Simulation summary

AlN (P63mc), interstitial O at the perfect basal screw dislocation, Burgers vector 1/3⟨11-20⟩, line along ⟨11-20⟩, core structure: shuffle set, in the middle of a six-membered ring, one defect per 12.4 Å of line; HSE06 on r2SCAN geometries (remark: the same calculation in r2SCAN missed its lab check in Si; the core shifts or is rebuilt, so it depends on the defects' spacing); binding energy to the dislocation (positive if they attract, Fermi level 0.27 eV above the valence band): 2.54 eV; binding energy to the dislocation (positive if they attract, Fermi level 5.28 eV above the valence band): 1.45 eV
non-crystalline InGaZnO<sub>4</sub>, In atom (neighbours O at 2.10, 2.11, 2.14, 2.19, 2.24 and 2.34 Å; nearest metal Ga at 2.94 Å; 8.13 Å from the defect) at an O vacancy holding one H (charge 0; as H on metal; the missing O was bonded to 2 Ga and 2 Zn; nearest metals Zn at 1.7 Å, Zn at 2.0 Å, Ga at 2.2 Å, Ga at 2.4 Å and Zn at 3.4 Å); HSE06 on r2SCAN geometries (remark: a learned potential made the glass; this form is never the stable one in HSE06); net s spin on the atom (in its PAW sphere): 0.002 electrons; net p spin on the atom (in its PAW sphere): 0.001 electrons; net d spin on the atom (in its PAW sphere): 0.001 electrons
bare Ru(0001), band of the symmetric N-C stretch of CH3 bonded to N (4 modes per cell) at the reacting site after the step Ti(NMe2)4 → Ti(NMe2)3* + NMe2*, 1.0 nm² cell; r2SCAN+rVV10 (remark: such values missed their lab check in r2SCAN+rVV10; the product may have lower forms); harmonic wavenumber (intensity-weighted mean): 949 cm-1; harmonic wavenumber with D in place of H: 825 cm-1
clean GaP(110) slab, reaction In(CH3)3(g) → In(CH3)2* + CH3* (dissociative adsorption; In(CH3)2 goes to the P atom and CH3 to the Ga atom) at two bonded surface atoms (bare Ga and bare P), 1.25 nm² supercell; HSE06-D3(BJ)//r2SCAN+rVV10 (remark: not checked against measurements); reaction energy (from the separated reactants to the product): -1.99 eV
SiO<sub>2</sub>(101) (α-cristobalite, single SiOH: 4.9 nm⁻²), C atom (in C4H9O2Sb; bonded to 3 H and C; one of 2 alike) of the adsorbed product of the step O-Sb(OEt)2* + H → O-Sb(OEt)(OCHMe)* + H2 (earlier: Sb(OEt)3 binds at O-H and loses OEt as EtOH), adsorbed at a surface density of 0.61 × 10¹⁴ per cm²; HSE06 ΔSCF on r2SCAN+rVV10 geometries (remark: its lab check passed, but had no case like this; the product may have lower forms; less sure, as electrons probably drifted into a level that the hole pulls down); core-level C 1s binding energy (from the vacuum level of the adsorbate-free surface, calibrated to one measured line): 290.17 eV
bare Mo(110), band of the torsion of CH3 bonded to three Mo (mixed with the rock of CH3 bonded to three Mo; one mode per cell) at the reacting site after the step AlMe2(OiPr) → AlMe(OiPr)* + Me*, 1.1 nm² cell; rev-vdW-DF2 (remark: such values missed their lab check in r2SCAN+rVV10; the product may have lower forms); harmonic wavenumber: 440 cm-1
BN (F-43m), Mg on B's site next to interstitial H, charge -2, atom: N with 3 B at 1.46 to 1.52 Å and 1 Mg at 1.85 Å, 1.9 Å from the defect; HSE06 ΔSCF on r2SCAN geometries (remark: such values missed their lab check); core-level N 1s binding-energy shift (relative to the perfect crystal): -3.18 eV
the reaction Ir(EtCp)(cod)* + H* → Ir(cod)* + EtCpH* on Ir(100), EtCpH: 1-ethylcyclopentadiene, cod: 1,5-cyclooctadiene; harmonic transition-state theory on r2SCAN+rVV10//rev-vdW-DF2 (remark: the same calculation in rev-vdW-DF2 missed its lab check on barriers; the path may rise further; only an estimate, as no saddle converged); log10 of the forward rate constant in s⁻¹ (200 °C, per site at unit coverages): 8.6; log10 of the forward rate constant in s⁻¹ (300 °C, per site at unit coverages): 9.3; log10 of the forward rate constant in s⁻¹ (400 °C, per site at unit coverages): 9.8; log10 of the backward rate constant in s⁻¹ (300 °C, per site at unit coverages): -19.2
bare Rh(111), band of the up-and-down vibration of H bonded to three Rh (mixed with the in-plane vibration of H bonded to three Rh; one mode per cell) at the reacting site after the step SiH2Cl* → SiH2* + Cl* (earlier: SiH2Cl2 dissociates at its bond to Cl), 1.0 nm² cell; DFT-PBEsol (remark: such values missed their lab check in r2SCAN+rVV10; the product may have lower forms); harmonic wavenumber: 1357 cm-1
PtSe<sub>2</sub>-supported ZrSSe layer (S-Zr-Se bottom to top) in AbC AbC registry, bottom-up stacking notation, uppercase anions, strained into a commensurate 1×1 cell; DFT (LDA) (remark: not checked against measurements); interlayer spacing between the facing atomic planes: 2.709 Å; electrostatic potential step (vacuum above minus below): -24.5 mV; interlayer shear mode of rigid layers: 21.3 cm-1; interlayer breathing mode of rigid layers: 35.3 cm-1
gaseous MgH(NiPr2)⁺, doublet, cation of: (diisopropylamido)hydridomagnesium; ωB97X-D3(BJ); Hirshfeld charge on the Mg atom: 0.66 e; Hirshfeld charge on the lone H on the central Mg: -0.20 e; Hirshfeld charge on the diisopropylamido ligand: 0.54 e; Hirshfeld spin population on the Mg atom: 0.03; Hirshfeld spin population on the lone H on the central Mg: 0.00; Hirshfeld spin population on the diisopropylamido ligand: 0.96
Li/P co-doped rocksalt GaN with 12.5% Li and 12.5% P on the cation sites, zero pressure, one Ga<sub>36</sub>Li<sub>6</sub>P<sub>6</sub>N<sub>48</sub> SQS; HSE06 on r2SCAN+rVV10 geometries (remark: not checked against measurements); highest filled level relative to the wurtzite phase's (aligned at the anions): -0.57 eV; lowest empty level relative to the wurtzite phase's (aligned at the anions): -0.64 eV
β-silicon nitride, technetium at the silicon position (TcSi), charge -2, spin 1/2, about C1 symmetry, nucleus: Tc with 5 N at 1.96 to 2.45 Å, part of the defect and with the most spin; DFT-HSE06 (remark: transition-metal guests' couplings missed their lab check; the orbital term is left out, and may be large); principal ⁹⁹Tc hyperfine value (smallest in size): -48.7 MHz; principal ⁹⁹Tc hyperfine value (middle in size): -193 MHz; principal ⁹⁹Tc hyperfine value (largest in size): -464 MHz; core-polarization part of the isotropic ⁹⁹Tc hyperfine coupling: -64.6 MHz
SnSSe/PtSe<sub>2</sub> van der Waals bilayer sliding from AbC AcB to AbC BaC stacking, upper SnSSe layer with S facing PtSe<sub>2</sub>, Se facing vacuum and Sn in between, bottom-up stacking notation, uppercase anions, strained into a commensurate 1×1 cell; optB86b-vdW (remark: not checked against measurements; rough, as the gap is nearly or fully closed); change in the electrostatic potential step (vacuum above minus below): -241.6 mV; switchable 2D polarization (half the magnitude of the change in the vertical dipole per area): 1.070 pC/m
GaN (gallium nitride), zinc–fluorine defect pair (ZnGa–FN), charge 0, spin 1/2, about C1 symmetry, nucleus: N with 4 Ga at 1.93 to 1.95 Å, 1.95 Å from the atom with the most spin; DFT-HSE06 (remark: this charge is never the stable one); principal ¹⁴N hyperfine value (smallest in size): 32.0 MHz; principal ¹⁴N hyperfine value (middle in size): 32.3 MHz; principal ¹⁴N hyperfine value (largest in size): 42.2 MHz; core-polarization part of the isotropic ¹⁴N hyperfine coupling: -2.73 MHz
MgO (magnesium oxide), osmium at the magnesium position (OsMg), overall spin moment 1 μB when the defect charge is +1, 0 μB when it is 0; DFT-HSE06; mass-weighted displacement ΔQ between the charge states (+1/0): 1.05 amu^½ Å; largest displacement of an atom between the charge states (+1/0): 0.09 Å
SiCl<sub>4</sub>(ads) → SiCl<sub>3</sub>(ads) + Cl(ads) on tetragonal WSi<sub>2</sub>(112) (Si termination, Si precoverage 14.5 nm⁻²), surface cell area 1.24 nm²; harmonic transition-state theory on optB88-vdW//rev-vdW-DF2 (remark: the same calculation in rev-vdW-DF2 missed its lab check on clean surfaces' barriers; the surface itself rearranges; the search may have missed a lower arrangement of the layer; the saddle is mainly another motion than the bond's breaking); log10 of the backward rate constant in s⁻¹ (300 °C, per site at unit coverages): -9.7
aqueous cleavage of the Hf-O bond of Hf(OH)<sub>3</sub>-OTi(OH)<sub>3</sub> (a cluster model of doped or mixed HfO<sub>2</sub>) by HCl, via initial addition of the incoming ligand to the metal, 1 M etchant as a preformed complex, 3 added explicit waters; ωB97M-V/C-PCM//B3LYP-D4 (remark: this method missed its lab check; the change with temperature is unreliable; the metal has fewer neighbors than in many solids, so may react far more easily than its film; the metal may hold too few waters; ωB97M-V's barriers on metals are below measured ones; forms with a further bridge, which can be much lower, were left out); log10 of the Eyring rate per bond in s⁻¹ (80 °C, 1 mol/L of preassociated etchant): 2.9
ZrN (zirconium nitride) (Fm-3m), chromium impurity atoms dissolved, chemical potentials bounded by the elemental phases or spontaneous vacancy formation, competing compounds not considered; optB86b-vdW on r2SCAN geometries (remark: not checked against measurements); equilibrium activation energy of diffusion as an interstitial, from its most stable site (Zr-rich): 4.88 eV; equilibrium activation energy of diffusion as an interstitial, from its most stable site (N-rich): 7.70 eV
a-InGaZnO (In:Ga:Zn = 2:1:2), O atom (bonded to 1 In, 1 Ga and 1 Zn; 2.98 Å from the defect) at interstitial H (charge -1; as a hydroxyl; nearest metals In at 2.6 Å, In at 2.7 Å, Ga at 2.7 Å, In at 2.8 Å and In at 3.0 Å); HSE06 on r2SCAN geometries (remark: such values missed their lab check; a learned potential made the glass; it may ionize in a larger cell; metals trap two of the electrons, and in HSE06 such forms are almost never as stable as charge +1; includes a lasting rearrangement of the glass; the sign means little, as η is near 1); quadrupole coupling C_Q of ¹⁷O: 3.24 MHz
MoP (molybdenum phosphide) (P-6m2), vacancy-mediated migration of gold, occupying the Mo lattice site, associated with a missing Mo atom; PBEsol on r2SCAN geometries (remark: the same calculation in r2SCAN missed its lab check; a structure wasn't relaxed in its final electronic state; a saddle isn't fully relaxed); activation energy of diffusion at a fixed vacancy concentration: 3.77 eV
fluorine-terminated m-HfO<sub>2</sub>(-111) with a F surface density of 18.3 nm⁻², reaction Hf* + F* + HCl(g) → HfCl* + HF(g) at a top Hf atom (originally bonded to 6 F; already out on the surface, 6.3 Å from its lattice site), for a reconstructed variant of the surface, lateral cell area 1.31 nm²; rev-vdW-DF2//r2SCAN+rVV10 (remark: not checked against measurements; the surface has many rebuilt forms, and lower ones may exist; the surface is metastable, as it has a lower form); reaction energy of the ligand's uptake: 0.25 eV
amorphous GaZnO_x (Ga/Zn = 1/2), O atom (bonded to 1 Ga and 3 Zn at 1.97 to 2.08 Å), quenched, defect-free, sample ID 3; r2SCAN with semicore states (remark: such values missed their lab check; a learned potential made the glass); quadrupole coupling C_Q of ¹⁷O: 2.47 MHz
amorphous InGaO_x (In/Ga = 1/5), Ga atom (bonded to 6 O; to 5 O without the defect; 3.88 Å from the defect) at interstitial H (charge -1; as H on metal; nearest metals Ga at 1.6 Å, In at 2.1 Å, Ga at 3.0 Å, Ga at 3.0 Å and Ga at 3.3 Å); DFT-r2SCAN (remark: not checked against measurements; a learned potential made the glass; usually not the lowest form at this charge; without the cell's charged background, about 0.2 eV higher per unit of positive charge; with the core hole its sign may differ); initial-state Ga 1s binding-energy shift (relative to its element's mean in the defect-free film): -0.55 eV; initial-state Ga 1s binding-energy shift (relative to the same atom without the defect): -0.51 eV